Calculated properties

* Zn5MgO6 (P31m): r²SCAN+D4 (remark: doubtful: it includes the strain energy of another functional's geometry) mixing energy relative to ZnO and MgO in the P63mc structure -5.991 meV atom⁻¹
* ZnMg5O6 (P31m): r²SCAN+D4 (remark: doubtful: it includes the strain energy of another functional's geometry) mixing energy relative to ZnO and MgO in the P63mc structure -2.297 meV atom⁻¹